Compound  Symmetry  Method  Result
O12Pu3Rb2Ti  R-3  r2SCAN+U  Pu spin moment magnitude (with SOC) 1.81 Bohr magnetons; total spin moment M_spin with spin–orbit coupling (SOC) 5.74 μB per formula unit
NaCl-type neptunium monotelluride  -  r2SCAN+rVV10  Np spin moment magnitude (with SOC) 3.79 Bohr magnetons
GdPd2Th  Amm2  r2SCAN meta-GGA  Gd spin moment magnitude (with SOC) 7.11 Bohr magnetons; total spin moment M_spin with spin–orbit coupling (SOC) 7.46 μB per formula unit
BaNiNp2S4  Cmcm  r2SCAN meta-GGA  Np spin moment magnitude (with SOC) 3.43 Bohr magnetons; total spin moment M_spin with spin–orbit coupling (SOC) 7.75 μB per formula unit
FeI4Rb2  P21  r2SCAN+U+rVV10  Fe spin moment magnitude (with SOC) 3.57 Bohr magnetons
La3S8Tl3U  R-3m  r2SCAN+rVV10  U spin moment magnitude (with SOC) 1.76 Bohr magnetons
BiMnO4  Cmmm  r2SCAN+U  Mn spin moment magnitude (with SOC) 3.22 Bohr magnetons
Ba2ClCu2O8Pb2Ta  P4/mmm  r2SCAN meta-GGA  Cu spin moment magnitude (with SOC) 0.53 Bohr magnetons
LiNiPt2  Cmmm  r2SCAN meta-GGA  Ni spin moment magnitude (with SOC) 0.75 Bohr magnetons
CaMgPuN3  P21/m  r2SCAN meta-GGA  Pu spin moment magnitude (with SOC) 2.82 Bohr magnetons; N spin moment magnitude (with SOC) 0.18 Bohr magnetons; total spin moment M_spin with spin–orbit coupling (SOC) 2.87 μB per formula unit
AgPu2S4  Fd-3m  r2SCAN+rVV10  Pu spin moment magnitude (with SOC) 4.18 Bohr magnetons; total spin moment M_spin with spin–orbit coupling (SOC) 8.69 μB per formula unit
Cl4PuSr  C2/c  r2SCAN+rVV10  Pu spin moment magnitude (with SOC) 5.21 Bohr magnetons; total spin moment M_spin with spin–orbit coupling (SOC) 5.88 μB per formula unit
InMg2S6U  R3  r2SCAN meta-GGA  U spin moment magnitude (with SOC) 1.11 Bohr magnetons; total spin moment M_spin with spin–orbit coupling (SOC) 0.94 μB per formula unit
Ba3CeO9Pu2  P-3m1  r2SCAN+U  Pu spin moment magnitude (with SOC) 3.35 Bohr magnetons
TaFeCoNi  Pmmm  r2SCAN meta-GGA  Ta spin moment magnitude (with SOC) 0.39 Bohr magnetons; Fe spin moment magnitude (with SOC) 2.07 Bohr magnetons; Co spin moment magnitude (with SOC) 0.70 Bohr magnetons; total spin moment M_spin with spin–orbit coupling (SOC) 1.91 μB per formula unit
Fe4Ta3Ti  P4/mmm  r2SCAN meta-GGA  Ti spin moment magnitude (with SOC) 0.68 Bohr magnetons; Ta spin moment magnitude (with SOC) 0.32 Bohr magnetons; total spin moment M_spin with spin–orbit coupling (SOC) 3.14 μB per formula unit